DFT-HSE06 gives the (Mg_{Ga}–Mg_{Ga}) defect complex in wurtzite gallium mononitride (charge -1, spin 1/2, about Cs symmetry, nucleus: Ga with 4 N at 1.93 to 1.95 Å, 1.93 Å from the atom with the most spin, mean of 2 alike) a ⁶⁹Ga nuclear quadrupole coupling eQV_zz/h of 6.61 MHz, a η of 0.67, a N↑ − N↓ in the atom's Voronoi cell of -0.007 electrons, a s-orbital spin population in the atom's PAW sphere of -0.005 electrons, a spin-up minus spin-down p occupation in the atom's PAW sphere of -0.012 electrons and a d-orbital spin population in the atom's PAW sphere of 0.009 electrons.